SrZn4Ga3 (space group No. 123) was studied in DFT (r2SCAN), where its interband ε2 (3 eV) equals 21 and its interband ε2 (5 eV) equals 4.8. Zr4AgZn (space group No. 123) was studied in DFT (r2SCAN), where its interband ε2 (0.5 eV) equals 57, its interband ε2 (0.75 eV) equals 40, its interband ε2 (1 eV) equals 31, its interband ε2 (1.25 eV) equals 30, its interband ε2 (1.5 eV) equals 32 and its interband ε2 (2 eV) equals 22. Ta3InC (space group No. 63) was studied in DFT (r2SCAN), where its interband ε2 (3 eV) equals 15 and its interband ε2 (5 eV) equals 9.9. HoCuPb (space group No. 194) was studied in DFT (r2SCAN), where its interband ε2 (3 eV) equals 13 and its interband ε2 (5 eV) equals 9.4.